Simulation summary

LDA gives MgCa₂O₃(0 0 1) surface (Immm, orthorhombic) (d_slab = 14.6 Å) a calculated E_g (direct) of 2.231 eV.
HSE06 gives the (11-20) surface of CuGeAsS (R3m) (9.6 Å film) a calculated E_g (direct) of 1.026 eV.